First-principles data

[ωB97X-D3(BJ)] gaseous Si(OMe)3(OAc)⁻, doublet, anion of: (acetato)trimethoxysilane (remark: the ion is at best metastable): shortest centre–ligand Si–O bond distance = 1.682 Å, longest center-to-ligand Si–O distance = 1.831 Å, min ∠O-Si-O = 74 degrees, largest angle subtended at Si by two O atoms = 166 degrees
[ωB97X-D3(BJ)] gaseous Si(OtBu)2, name: bis(tert-butoxo)silicon: shortest centre–ligand Si–O bond distance = 1.633 Å, longest center-to-ligand Si–O distance = 1.658 Å, oxygen–silicon–oxygen angle = 103 degrees
[ωB97X-D3(BJ)] gaseous Si(OMe)3(OEt)⁺, doublet, cation of: ethoxytrimethoxysilane: shortest centre–ligand Si–O bond distance = 1.588 Å, longest center-to-ligand Si–O distance = 1.775 Å, min ∠O-Si-O = 100 degrees, largest angle subtended at Si by two O atoms = 119 degrees
[ωB97X-D3(BJ)] gaseous Si(OH)3⁻, singlet, anion of: trihydroxosilicon: shortest centre–ligand Si–O bond distance = 1.722 Å, longest center-to-ligand Si–O distance = 1.759 Å, min ∠O-Si-O = 93 degrees, largest angle subtended at Si by two O atoms = 103 degrees
[ωB97X-D3(BJ)] gaseous Si(OH)(OtBu)2, name: bis(tert-butoxo)(hydroxo)silicon: shortest centre–ligand Si–O bond distance = 1.638 Å, longest center-to-ligand Si–O distance = 1.657 Å, min ∠O-Si-O = 108 degrees, largest angle subtended at Si by two O atoms = 109 degrees
[ωB97X-D3(BJ)] gaseous Si(OH)(OtBu)⁺, doublet, cation of: (tert-butoxo)(hydroxo)silicon: shortest centre–ligand Si–O bond distance = 1.559 Å, longest center-to-ligand Si–O distance = 1.589 Å, oxygen–silicon–oxygen angle = 116 degrees
[PBE0-D3(BJ)] gaseous Si(OMe)3(O2CH): minimum Si-O distance from the central atom to a ligand = 1.608 Å, longest Si-O bond length, centre to ligand = 2.972 Å, IAO charge on the central Si = 1.83 e, Bader charge of the central Si atom = 3.27 e
[PBE0-D3(BJ)] gaseous Si(OH)(OtBu)3: minimum Si-O distance from the central atom to a ligand = 1.623 Å, longest Si-O bond length, centre to ligand = 1.639 Å, IAO charge on the central Si = 1.78 e, Bader charge of the central Si atom = 3.28 e